DFT results

Crystal; Space group; System; Theory; Remark; Result
orthorhombic HgSr2P2; No. 36; substitutional tellurium on the phosphorus site (8-fold site), 1 in 12; PBEsol+D3; doubtful: it includes the strain energy of another functional's geometry; substitution energy 0.2 eV
rhombohedral In7Au2Ba3; No. 166; -; rVV10; doubtful: it includes the strain energy of another functional's geometry; formation energy -0.4 eV/atom
Mn2NbS6; -; substitutional oxygen on the sulfur site (next to 1 Mn and 2 Nb) in a sheet, 1 in 18; PBEsol; doubtful: the cells may be in different spin or electronic states, so their differences needn't come from the stated change; work function 5.6 eV
triclinic HgBa2PSb; No. 2; neutral mercury monovacancy, 30-atom cell, from the pure elements; MACE-MPA-0 (machine-learned potential); -; formation energy 1.2 eV
tetragonal Ni3PtSr2Sb4; No. 115; neutral nickel monovacancy (4-fold site), 30-atom cell, from the pure elements; r2SCAN; -; formation energy -0.2 eV
hexagonal InZnTi4N2; No. 187; -; OFR2; -; density of states within about 0.4 eV of the Fermi level 0.470 states/eV per atom
cubic AlNiCoNb; No. 216; neutral nickel monovacancy, 32-atom cell; PBEsol+DMFT; -; "largest lasting moment of a d shell in the paramagnet 0.610 μB; largest instantaneous moment of a d shell 1.728 μB"
tetragonal Pd8Ir; No. 139; (001)-oriented surface, 5.8 Å film; PBEsol; -; surface energy 2.0 J/m2
rhombohedral VTi2WC4; No. 160; (11-20)-oriented surface, 4.5 Å film; r2SCAN; -; density of states within about 0.2 eV of the Fermi level 0.521 states/eV per atom
rhombohedral CdBeMg2S4; No. 160; -; r2SCAN+rVV10; -; "calculated widest gap near the Fermi level 2.643 eV; calculated gap between filled and empty levels 2.643 eV"
hexagonal ZnLaSi; No. 194; neutral silicon self-interstitial, 36-atom cell, from the pure elements; PBEsol; -; formation energy 0.6 eV
T′-lanthanum cuprate; No. 139; substitutional phosphorus on the copper site, 1 in 5; PBEsol; -; density of states within about 0.4 eV of the Fermi level 0.138 states/eV per atom
TiMoAlN; P-3m1; C substituting for N (next to 6 Mo), 1 in 8; PBEsol+DMFT; -; "largest lasting moment of a d shell in the paramagnet 0.117 μB; largest instantaneous moment of a d shell 1.772 μB"
tetragonal ordered Sr0.5Ca1.5Zn; No. 99; neutral calcium monovacancy (13-fold site), 24-atom cell; PBEsol+D3(BJ); -; density of states within about 0.4 eV of the Fermi level 0.920 states/eV per atom
monoclinic Ga2La5; No. 15; (001)-oriented surface, 13.0 Å film; PBEsol; -; density of states within about 0.2 eV of the Fermi level 1.335 states/eV per atom
Hf5TaC4N2; P-3m1; Na substituting for Hf (site 3 of 3), 1 in 15; r2SCAN; -; "lattice constant a 3.234 Å; lattice constant c 15.89 Å; mean distance from the doped site to its 6 nearest neighbours 2.387 Å; change in volume per atom 0.212 %"